orthorhombic CrTiSi2 (Imm2), (1 0 0) face, 7.4 Å thick layer | PBEsol (remark: doubtful) | density of states within about 0.2 eV of the Fermi energy 0.729 states/eV per atom